Na4Y2ScInS8 [C2/m, monoclinic], +3% (100) biaxial strain by PET-OMat-S+D3(BJ) (machine-learned potential) => volume 22 Å³ per atom